Calculated properties

| Formula | System | Theory | Average nearest-neighbor distance [Å] | z_max − z_min of the slab's atomic positions [Å] | Minimum atomic pair distance r_min [Å] |
|---|---|---|---|---|---|
| FeB-type NiY(010) surface | 4.1 Å thick | DFT-PBEsol | 2.458 | 2.088 | 2.293 |